DFT results

Compound	Space group	Case	Functional	Remark	Result
Ag2InGaO4	P-3m1	F replacing O, 2d position, fractional coordinates 1/3, 2/3, 0.42	HSE06	-	transition level above valence band (+1/0) 1.70 eV; transition level below conduction band (+1/0) 0.05 eV
stannite Cu2ZnSiTe4	I-42m	(110) surface, ending in Cu2Te2 over ZnSiTe2 and, on the other side, ending in ZnSiTe2 over Cu2Te2	r2SCAN+rVV10	-	mean surface energy 0.61 J/m²; mean tensile surface stress averaged over directions 0.7 N/m
pseudowollastonite (CaSiO3)	C2/c	Si self-interstitial	r2SCAN with HSE06 band edges	further charges may be stable	emission width at 300 K (hole capture at charge 0) 0.86 eV
α-quartz SiO2	-	Al replacing Si neighboring Mg replacing Si	HSE06	the host may rearrange around Al_Si–Mg_Si(+2); the host may rearrange around Mg_Si(+1); a lower state of Mg_Si(+1) may be missing	binding energy (positive if they attract) (Fermi level at the valence band's top) 1.99 eV
LiRuIn2	Fm-3m	(100) surface, ending in half a plane of In over LiRu	r²SCAN	-	outer atoms move out from slab middle (In) -0.26 Å
NbAs (101)	I41md	As termination above Nb	r²SCAN	-	mean surface energy 2.25 J/m²; mean tensile surface stress averaged over directions 1.7 N/m
Sc2Te3 (010)	C2/m	ScTe2 termination above Sc2Te2	r2SCAN+rVV10	-	surface energy 0.50 J/m2
CuMg2GaSe4	I-42m	Mg-site vacancy	r2SCAN with HSE06 band edges	further charges may be stable	transition level above valence band (-1/-2) 1.27 eV; transition level below conduction band (-1/-2) 0.95 eV
Mg2CdZnSe4 (001)	I-42m	a half layer of Mg termination above 2 Se, from the bulk band edges	r2SCAN+rVV10	-	electron affinity 5.16 eV
Sr2YAlS5	Cmc21	(100) surface, ending in Sr2YAlS5 over Sr2YAlS5, from the bulk band edges	r²SCAN	-	ionization energy 5.42 eV
AgBSe2 (101)	I-42d	Ag termination above Se, from the bulk band edges	r²SCAN	-	ionization energy 4.96 eV
Te2O3F2	P-1	O-site vacancy, 2i, frac. coords. 0.39 0.15 0.07, growth conditions minimizing the defect's E_form	r2SCAN+rVV10 with HSE06 band edges	further charges may be stable	formation energy with Fermi level at valence band top (charge +2) -3.16 eV; formation energy with Fermi level at valence band top (charge +1) -0.34 eV; formation energy with Fermi level at valence band top (charge 0) 1.28 eV; formation energy with Fermi level at valence band top (charge -1) 5.04 eV; formation energy with Fermi level at valence band top (charge -2) 7.96 eV
LaIrGe3 (001)	I4mm	a half layer of Ge termination above La	r²SCAN	-	work function 3.89 eV
Mg8B5N10I	Imma	B-site vacancy, Wyck. 8h, x/a = 0, y/b = 0.11, z/c = 0.1, allowed chemical potentials that minimize the defect's E_f	r2SCAN with HSE06 band edges	-	formation energy with Fermi level in mid gap 3.66 eV
La2RhSi3 (20-21)	P6/mmm	RhSi3 termination above 4 La	r²SCAN	-	tensile surface stress averaged over directions 1.0 N/m
La3IrO7	Cmcm	La vacancy migration, ion charge: 3, path: the easiest	HSE06 on a learned potential's paths	-	migration barrier 1.25 eV